Simulation summary

According to HSE06, LuCu6S8 (Fm-3m) has a calculated energy gap of 0.00 eV.

According to EAM (force field), Fe3PtPdNi7 (No. 69) (Fmmm ordered phase, 100% dissimilar pairs) has a V/N of 11.6 A^3/atom.

At the HSE06 level, CoTi3Cu4 (No. 99) (at the lattice parameters of CoNi3Cu4) shows a DOS near E_F (about ±0.2 eV) of 0.451 states/eV per atom.

According to BEEF-vdW, Zr2PbC (P63/mmc) has a formation energy from the elements of -0.68 eV atom⁻¹.